Simulation summary

DFT-r2SCAN gives SrNiIn4 [No. 63] (r2SCAN structure, axes a < c < b) a ballistic conductance per area (across the (001) plane) of 0.436 ×10¹⁵ S/m², a ballistic conductance per area (across the (100) plane) of 0.552 ×10¹⁵ S/m², a ballistic conductance per area (across the (010) plane) of 0.362 ×10¹⁵ S/m², a ballistic conductance per area (across the (110) plane) of 0.545 ×10¹⁵ S/m², a ballistic conductance per area (across the (101) plane) of 0.526 ×10¹⁵ S/m² and a ballistic conductance per area (across the (011) plane) of 0.439 ×10¹⁵ S/m².